Calculated properties

* SrCo2As2 [I4/mmm]: SevenNet-l3i5 (machine-learned potential) lowest zone-center optical phonon frequency (negative if imaginary) 93.07 cm^-1